crystal  space group  case  functional  remark  result
NbPO5  P4/nmm, #129  +6.75% shear, axes [001] and [100]  DFT-PBEsol  -  hole effective mass (harmonic mean over directions) 2.187 m0
alpha-CsSO2F  Pnma  -3% biaxial strain in the (001) plane, other dimensions held  DFT-PBEsol  -  hole effective mass (harmonic mean over directions) 6.367 m0; strain energy 4.382 meV per atom; avg. in-plane stress (+ = tension) -0.979 GPa
HgZn4S4Se  R3m, #160  -  DFT-PBEsol  -  hole effective mass (harmonic mean over directions) 0.392 m0
GaAl2As3  Imm2, #44  at p = 1.5 GPa  DFT-PBEsol  -  hole effective mass (harmonic mean over directions) 0.193 m0
Ta3VS10  Pm  -  DFT-PBEsol  -  hole effective mass (harmonic mean over directions) 1.531 m0
Pb2SbNbO6  Amm2, #38  -  DFT-PBE  -  hole effective mass (harmonic mean over directions) 0.432 m0
B2NP  Amm2, #38  -  rVV10  doubtful  hole effective mass (harmonic mean over directions) 0.490 m0
ordered In0.5Ga0.5Se  P-6m2, #187  -  PBE+D3(BJ)  -  hole effective mass (harmonic mean over directions) 0.165 m0
ordered AlSe0.75S0.25  P3m1, #156  -  r2SCAN+rVV10  -  hole effective mass (harmonic mean over directions) 0.535 m0; shear modulus (VRH average) 19.30 GPa; VRH-averaged elastic modulus E 48.26 GPa; C11 104.7 GPa; C12 28.67 GPa
ZnSiO3  Cm  -1% uniaxial strain along [001]  DFT-PBEsol  doubtful  hole effective mass (harmonic mean over directions) 1.437 m0
ordered Sn0.125Si0.875C  R3m, #160  -  rSCAN  -  hole effective mass (harmonic mean over directions) 0.606 m0
KLaTiO4  P4/nmm  -0.8% biaxial strain in the (001) plane  DFT-PBEsol  doubtful  hole effective mass (harmonic mean over directions) 3.992 m0